Computed values

r2SCAN meta-GGA gives Ta3VMo8 (Immm) a formation energy of -0.15 eV per atom. r2SCAN meta-GGA predicts that tetragonal Mn3FeNi12 (P4/mmm, #123) has a formation energy of -0.19 eV per atom. r2SCAN+rVV10 gives C8H16Au2N8Pt (P-1) a formation energy of -0.06 eV per atom. r2SCAN meta-GGA gives BaPtZn (Pnma) a formation energy of -0.69 eV per atom.